Calculations on the reaction benzotriazole → C6H4N3* + H* (by N-H scission, opening one of the surface's Si-O bonds) on methylated a-SiO₂ representing SiOCH, with surface densities of 2.8 nm⁻² for Si-CH₃ and 1.4 nm⁻² for OH (1.45 nm² periodic slab, gas held at 10 Pa) with transition-state theory on optB88-vdW//r2SCAN+rVV10 (remark: r2SCAN+rVV10 missed its lab check on sticking probabilities; one patch of a glass that a learned potential made; the slab may have a lower form; with estimated vibrations) yield a base-10 logarithm of the unimolecular rate constant from the adsorbed state in s⁻¹ at 250 °C of -5.8. With transition-state theory on rev-vdW-DF2//r2SCAN+rVV10, we obtain for the reaction Ru(PhEt)(Et-chd·H)* + H2 → RuH(PhEt)(Et-chd·H)* + H* (with that H on an atom that held the fragment) on Al₂O₃ (amorphous, 7.2 OH/nm²) with the adsorbate from O-H* + Ru(PhEt)(Et-chd) → O-Ru(PhEt)(Et-chd·H)* (1.11 nm² periodic slab, gas held at 10 Pa) (remark: not checked against measurements; a lower path may exist; one patch of a glass that a learned potential made; the adsorbed and transition states count from slightly different forms of the surface; the reference surface relaxed to a lower form; the slab has a lower form; the surface rearranged as it relaxed; with estimated vibrations) a base-10 logarithm of the unimolecular rate constant from the adsorbed state in s⁻¹ at 250 °C of 3.2. With transition-state theory on rev-vdW-DF2//r2SCAN+rVV10, we obtain for the reaction N-H* + Si3H8 → N-SiH(SiH3)2* + H2 on a-Si₂N₂O surface with 1.7 NH₂ nm⁻², 3.4 OH nm⁻² and 3.4 NH nm⁻² (1.18 nm² periodic slab, gas held at 10 Pa) (remark: this method missed its lab check on sticking probabilities; its edge-sharing tetrahedra may be unusually reactive; one patch of a glass that a learned potential made; the slab has a lower form; with estimated vibrations) a base-10 logarithm of the unimolecular rate constant from the adsorbed state in s⁻¹ at 250 °C of -3.1. With transition-state theory on optB88-vdW//r2SCAN+rVV10, we obtain for the reaction C6H6 → C6H5* + H* (by C-H scission, with the H going to the surface's N) on TiN(100) (clean surface) (1.16 nm² periodic slab, gas held at 10 Pa) (remark: r2SCAN+rVV10 missed its lab check on sticking probabilities; its electronic state is in doubt; with estimated vibrations) a base-10 logarithm of the unimolecular rate constant from the adsorbed state in s⁻¹ at 250 °C of -1.1. With transition-state theory on optB88-vdW//r2SCAN+rVV10, we obtain for the reaction Si-H* + Si3H8 → Si-SiH(SiH3)2* + H2 on Si(100)-(2×1) with H-Si-Si-H surface dimers (one H per dimer atom) (1.18 nm² periodic slab, gas held at 10 Pa) (remark: r2SCAN+rVV10 missed its lab check on sticking probabilities; with estimated vibrations) a base-10 logarithm of the unimolecular rate constant from the adsorbed state in s⁻¹ at 250 °C of -8.4. With transition-state theory on rev-vdW-DF2//r2SCAN+rVV10, we obtain for the reaction [C5H8N]* + Ru(EtCp)2 → EtCp* + [C5H8N]Ru(EtCp)* (Ru(EtCp)2 = bis(ethylcyclopentadienyl)ruthenium) at a full inhibitor layer of pentanenitrile (bound by BuCN → C5H8N* + ½ H2; 2.5 per nm²) on clean ruthenium (0001) surface (1.57 nm² periodic slab, gas held at 10 Pa) (remark: not checked against measurements; from a constrained structure, not a true saddle; with estimated vibrations) a base-10 logarithm of the unimolecular rate constant from the adsorbed state in s⁻¹ at 250 °C of -25.8. Calculations on the reaction O-H* + HfCp2Me2 → O-Hf(C5H5)Me2* + CpH (HfCp2Me2 = bis(cyclopentadienyl)dimethylhafnium) at a full inhibitor layer of acetylacetone (enol) (bound by Hacac + OH* → C5H7O2* + H2O; 3.3 per nm²) on amorphous HfO₂ with 6.7 OH/nm² (1.19 nm² periodic slab, gas held at 10 Pa) with transition-state theory on ωB97M-V//r2SCAN+rVV10 (remark: not checked against measurements; from a constrained structure, not a true saddle; one patch of a glass that a learned potential made; with estimated vibrations) yield a base-10 logarithm of the unimolecular rate constant from the adsorbed state in s⁻¹ at 250 °C of -30.0. Calculations on the reaction WCl5 → WCl5* (between the inhibitors) at a full inhibitor layer of butanethiol (bound by BuSH → C4H9* + S* + ½ H2; 2.7 per nm²) on clean tungsten (110) surface (1.48 nm² periodic slab, gas held at 10 Pa) with transition-state theory on optB88-vdW//r2SCAN+rVV10 (remark: not checked against measurements; from a constrained structure, not a true saddle; the adsorbed precursor is ionized, so this holds only at about one per cell; the inhibitors move aside, over an unknown barrier; the top may be a constrained point on the way into the layer; with estimated vibrations) yield a base-10 logarithm of the unimolecular rate constant from the adsorbed state in s⁻¹ at 400 °C of 9.3. With transition-state theory on ωB97M-V//r2SCAN+rVV10, we obtain for the reaction [C4H12NSi]* + Ru(tmm)(CO)3 → [C4H12NSi]Ru(tmm)(CO)2* + CO (Ru(tmm)(CO)3 = tricarbonyl(trimethylenemethane)ruthenium) at a full inhibitor layer of bis(dimethylamino)dimethylsilane (bound by SiMe2(NMe2)2 + H* → SiC4H12N* + C2H7N; 2.0 per nm²), less one molecule per cell, on amorphous TiO₂ with 4.1 OH/nm² (1.46 nm² periodic slab, gas held at 10 Pa) (remark: not checked against measurements; an unconfirmed saddle; one patch of a glass that a learned potential made; with estimated vibrations) a base-10 logarithm of the unimolecular rate constant from the adsorbed state in s⁻¹ at 250 °C of -7.0. Calculations on the reaction RuO4 → RuO4* (in which the surface's Si-N bond parts) at a full inhibitor layer of trichloro(propyl)silane (bound by Si(nPr)Cl3 + H* → SiC3H7Cl2* + HCl; 2.6 per nm²) on a-Si₃N₄ surface bearing 4.3 NH₂ groups and 4.3 NH groups per nm² (1.16 nm² periodic slab, gas held at 10 Pa) with transition-state theory on rev-vdW-DF2//r2SCAN+rVV10 (remark: not checked against measurements; from a constrained structure, not a true saddle; its edge-sharing tetrahedra may be unusually reactive; its electronic state is in doubt; one patch of a glass that a learned potential made; the slab has a lower form; with estimated vibrations) yield a base-10 logarithm of the unimolecular rate constant from the adsorbed state in s⁻¹ at 250 °C of -27.3. Calculations on the reaction Ta(NMe2)5 → Ta(NMe2)4* + NMe2* (Ta(NMe2)5 = pentakis(dimethylamido)tantalum) at a full inhibitor layer of acetylacetone (enol) (bound by Hacac → C5H7O2* + ½ H2; 2.7 per nm²) on bare Cu(111) (1.48 nm² cell, gas at 10 Pa) with transition-state theory on rev-vdW-DF2//r2SCAN+rVV10 (remark: not checked against measurements; an unconfirmed saddle; the inhibitors move aside, over an unknown barrier; with estimated vibrations) yield a base-10 logarithm of the unimolecular rate constant from the adsorbed state in s⁻¹ at 250 °C of -7.0. With transition-state theory on optB88-vdW//r2SCAN+rVV10, we obtain for the reaction Mo(NtBu)2(NMe2)2 → Mo(NtBu)(NMe2)2* + NtBu* (Mo(NtBu)2(NMe2)2 = bis(tert-butylimido)bis(dimethylamido)molybdenum) at a full inhibitor layer of pyridine (bound by pyridine → C5H4N* + ½ H2; 4.6 per nm²) on clean molybdenum (110) surface (1.54 nm² periodic slab, gas held at 10 Pa) (remark: not checked against measurements; from a constrained structure, not a true saddle; the inhibitors move aside, over an unknown barrier; with estimated vibrations) a base-10 logarithm of the unimolecular rate constant from the adsorbed state in s⁻¹ at 250 °C of -75.0.